When the reaction O-H* + SiMe2Cl2 → O-SiMe2Cl* + HCl (first ligand exchange) on (101) face of α-cristobalite (SiO2) bearing 4.9 single silanols (≡Si–OH) per square nanometre (calculated in a cell of 1.63 square nanometers) is calculated with HSE06-D3(BJ)//r²SCAN+rVV10, the position of the reacted slab's lowest empty electronic state relative to E_vac after release of any product gas is -1.14 eV.

When the etch step H(g) → H (on the site's neighbour Si), with the surface's Ge-Si parted (the first reaction of H• near the Si-Si back bond of (*GeH)(*Si)2SiH) on Si0.5Ge0.5(100)-(2×1), with one H on each dimer atom (near the site: one Si that starts bonded to Si at 2.35, Ge at 2.38, Ge at 2.40 and Ge at 2.41 Å, 1.22 nm² cell) is calculated with HSE06-D3(BJ)//r²SCAN+rVV10 (remark: not checked against measurements; one random arrangement of the alloy), the reaction energy from separated reactants to product is -1.08 eV.

When an In atom (bonded to 5 O; to 6 O without the defect; 2.45 Å from the defect) at an O vacancy (charge +2; the missing O was bonded to 2 In and 2 Ga; nearest metals Ga at 2.0 Å, Ga at 2.1 Å, In at 2.4 Å, In at 2.5 Å and Ga at 3.2 Å) in amorphous oxide of In and Ga in the atomic ratio 1:1 is calculated with DFT (r2SCAN) (remark: such values missed their lab check, which had only other elements; a learned potential made the glass), the ¹¹⁵In quadrupolar coupling constant C_Q is -254 MHz and the quadrupolar asymmetry parameter ηQ is 0.83.

When S on C's site next to interstitial H in 4H-SiC in P63mc (4H polytype, charge +1, on the C site with 4 Si at 1.89 Å) is calculated with DFT (r2SCAN) (remark: such values missed their lab check; the frozen core may make Si's shifts 10 to 20% too large), the initial-state Si 2p core-level binding energy shift relative to the pristine crystal for an atom 0.4 Å from the defect center is 0.19 eV, the initial-state Si 2p core-level shift (CLS) in binding energy vs. pristine bulk, mean over 2 atoms 3.0 Å from the defect centre is 0.25 eV, the initial-state Si 2p core-level binding energy shift relative to the pristine crystal for an atom 3.1 Å from the defect center is 0.30 eV, the initial-state Si 2p core-level shift (CLS) in binding energy vs. pristine bulk, mean over 3 atoms 3.4 Å from the defect centre is 0.96 eV and the initial-state Si 2p core-level binding energy shift relative to the pristine crystal for an atom 4.3 Å from the defect center is 0.22 eV.

When (Sc, Mo) co-doped monoclinic Hf0.5Zr0.5O2 (P21/c) with 12.5% Sc and 6.25% Mo on the cation sites (zero external stress, random alloy modelled by one Hf13Zr13Sc4Mo2O64 SQS) is calculated with r²SCAN+rVV10 (remark: not checked against measurements), the calculated Eg (counting any defect levels) is 2.01 eV.

We ran HSE06 ΔSCF on r²SCAN geometries on a Zn atom (neighbours O at 1.87, 1.94, 2.00 and 2.04 Å; nearest metal Ga at 3.04 Å) in amorphous oxide of Ga and Zn in the atomic ratio 2:1 (defect-free, melt-quenched sample 6) (remark: not checked against measurements; a learned potential made the glass) and found that its Zn 2p core-level binding energy shift relative to the Zn average in the defect-free film is -0.22 eV.

When the gas-phase protolysis Pt(CH3)3Cp + CH3SH → Pt(CH3S)(CH3)2Cp + CH4 is calculated with ωB97X-D3(BJ), the reacting Pt-C bond length in reactant 1 is 2.05 Å, the Mayer bond order of the reacting Pt-C bond in the first reactant is 0.94, the Hirshfeld atomic charge on platinum in reactant 1 is 0.49 e, the internuclear distance of the reacting H–S bond in the second reactant is 1.34 Å and the Mayer bond order (MBO) of the reactive H–S bond in the second reactant is 0.98.

We ran PBEsol ΔSCF on r²SCAN+rVV10 geometries on a C atom (in C5H7O2; bonded to 3 H and C; C-C 1.49 Å) of reacted acetylacetone (enol) (split into C5H7O2 (on Hf) and H (on O)) on (-111)-oriented monoclinic HfO2 with a hydroxylated surface holding 2.3 terminal OH, 2.3 bridged OH and 2.3 H2O per square nanometre (at a coverage of 0.76/nm²) (remark: its lab check passed, but had no case like this; other products may be lower) and found that its C 1s binding energy (referenced to the vacuum level of the adsorbate-free surface, calibrated to one measured line) is 289.51 eV.